First-principles data

r2SCAN+rVV10 shifted to the HSE06 gap predicts that Ba2CeInS5 in Cmc2_1 has a long-wavelength refractive index of 2.16, an electronic part of the relative permittivity (εel) of 4.67, a 589 nm refractive index of 2.24, a Δn (long-wavelength limit) of 0.042, a Δn(589 nm) of 0.063 and a direct absorption onset at α = 1 μm⁻¹ of 2.35 eV.
r2SCAN shifted to the HSE06 gap gives ScPaGe2O8 in I-4m2 a long-wavelength refractive index of 1.96, an electronic part of the relative permittivity (εel) of 3.84, a 589 nm refractive index of 2.00, a Δn (long-wavelength limit) of 0.063, a Δn(589 nm) of 0.066 and an Abbe's number of 35.
r2SCAN+rVV10 shifted to the HSE06 gap predicts that Sn6GeF16 in C2/c has a long-wavelength refractive index of 1.77, an electronic part of the relative permittivity (εel) of 3.15, a 589 nm refractive index of 1.82, a Δn (long-wavelength limit) of 0.047, a Δn(589 nm) of 0.056 and an Abbe's number of 26.
r2SCAN shifted to the HSE06 gap predicts that SrTb2S4 in Pnma has a long-wavelength refractive index of 2.34, an electronic part of the relative permittivity (εel) of 5.49, a 589 nm refractive index of 2.47, a Δn (long-wavelength limit) of 0.053, a Δn(589 nm) of 0.066 and a direct absorption onset at α = 1 μm⁻¹ of 3.39 eV.
r2SCAN+rVV10 shifted to the HSE06 gap gives Cs2CuScBr6 in Fm-3m a long-wavelength refractive index of 1.95, an electronic part of the relative permittivity (εel) of 3.80, a 589 nm refractive index of 2.01, an Abbe's number of 19, a direct absorption onset at α = 1 μm⁻¹ of 3.62 eV and a computed energy difference ΔE (absorption onset minus band gap) of 0.13 eV.
r2SCAN+U shifted to the HSE06 gap predicts that NiCo2F6 in P4_2/mnm has a long-wavelength refractive index of 1.55, an electronic part of the relative permittivity (εel) of 2.39, a 589 nm refractive index of 1.56, a Δn (long-wavelength limit) of 0.022, a Δn(589 nm) of 0.023 and an Abbe's number of 65.
r2SCAN+rVV10 shifted to the HSE06 gap gives CsReBrCl3 in Ama2 a long-wavelength refractive index of 2.20, an electronic part of the relative permittivity (εel) of 4.86, a 589 nm refractive index of 1.76, a Δn (long-wavelength limit) of 0.187, a Δn(589 nm) of 0.606 and a direct absorption onset at α = 1 μm⁻¹ of 1.87 eV.
r2SCAN+U shifted to the HSE06 gap predicts that Ce2AlVO6 in P21/c has a long-wavelength refractive index of 2.09, an electronic part of the relative permittivity (εel) of 4.35, a 589 nm refractive index of 2.15, a Δn (long-wavelength limit) of 0.054, a Δn(589 nm) of 0.075 and an Abbe's number of 17.
r2SCAN shifted to the HSE06 gap gives Cs3MgH5 in I4/mcm a long-wavelength refractive index of 1.69, an electronic part of the relative permittivity (εel) of 2.85, a 589 nm refractive index of 1.73, a Δn (long-wavelength limit) of 0.008, a Δn(589 nm) of 0.010 and an Abbe's number of 21.
r2SCAN+rVV10 shifted to the HSE06 gap predicts that Cs3GdO3 in C2/m has a long-wavelength refractive index of 1.82, an electronic part of the relative permittivity (εel) of 3.32, a 589 nm refractive index of 1.86, a Δn (long-wavelength limit) of 0.065, a Δn(589 nm) of 0.071 and an Abbe's number of 28.
r2SCAN shifted to the HSE06 gap gives Cu2CdGeSe2S2 in Fmm2 a long-wavelength refractive index of 2.86, an electronic part of the relative permittivity (εel) of 8.20, a 589 nm refractive index of 3.22, a Δn (long-wavelength limit) of 0.167, a Δn(589 nm) of 0.217 and a direct absorption onset at α = 1 μm⁻¹ of 1.26 eV.
r2SCAN+rVV10 shifted to the HSE06 gap gives K5AuBr4 in C2/m a long-wavelength refractive index of 1.74, an electronic part of the relative permittivity (εel) of 3.03, a 589 nm refractive index of 1.80, a Δn (long-wavelength limit) of 0.014, a Δn(589 nm) of 0.025 and an Abbe's number of 17.
r2SCAN+rVV10 shifted to the HSE06 gap predicts that Li2Tl2NpSe4 in C2/m has a long-wavelength refractive index of 2.67, an electronic part of the relative permittivity (εel) of 7.13, a 589 nm refractive index of 3.04, a Δn (long-wavelength limit) of 0.132, a Δn(589 nm) of 0.196 and a direct absorption onset at α = 1 μm⁻¹ of 2.20 eV.
r2SCAN shifted to the HSE06 gap gives TlGeClF6 in P1 a long-wavelength refractive index of 1.74, an electronic part of the relative permittivity (εel) of 3.03, a 589 nm refractive index of 1.81, a Δn (long-wavelength limit) of 0.287, a Δn(589 nm) of 0.357 and an Abbe's number of 13.
r2SCAN+rVV10 shifted to the HSE06 gap predicts that NbMoS4 in Pm has a long-wavelength refractive index of 5.16, an electronic part of the relative permittivity (εel) of 26.6, a 589 nm refractive index of 3.13, a Δn (long-wavelength limit) of 1.930, a Δn(589 nm) of 0.924 and a direct absorption onset at α = 1 μm⁻¹ of 0.74 eV.
r2SCAN+rVV10 shifted to the HSE06 gap predicts that CsLi2Br2Cl in Cmcm has a long-wavelength refractive index of 1.67, an electronic part of the relative permittivity (εel) of 2.77, a 589 nm refractive index of 1.69, a Δn (long-wavelength limit) of 0.014, a Δn(589 nm) of 0.015 and an Abbe's number of 42.